We ran r2SCAN+rVV10 on ZrCoIn [Pmma] and found that its formation energy is -0.33 eV/atom. We ran the study of adsorption in HSE06+D4 (starting from r2SCAN's structures) on the (11-20) surface of Nb5W3 [R3m] and found that its adsorption energy of N by HSE06+D4 is -2.95 eV, its adsorption energy of O by HSE06+D4 is -2.51 eV and its adsorption energy of N less that of O by HSE06+D4 is -0.447 eV. We ran HSE06 on Ba17Cr12RhS36 [P1] (remark: the magnetic order is undecided) and found that its largest atomic moment is 2.91 μB, its magnetisation is 0.08 T and its lead of parallel spins over the best other order is -17 meV per magnetic atom. When Ag16MgBe7Si8Te32 [I-4, no. 82] is calculated with HSEsol, the magnetic moment is 0.00 μB/atom. When the (010) facet of AgAsSe3F6 [C2/m, no. 12] is calculated with r2SCAN+rVV10, the ionization potential is 7.34 eV. We ran PBEsol on Na2SnSe3 [P21/c, no. 14] and found that its share of the equilibrium shape on its main form of face is 38 % and its flatness of the equilibrium shape is 1.25. When LiErTe2 [P-421m] is calculated with r2SCAN+rVV10 (remark: 4f levels left out), the theoretical band gap is 1.27 eV. When the (110) facet of Hf2Ga2Al [Fdd2, no. 43] is calculated with r2SCAN, the surface energy is 1.83 J/m2.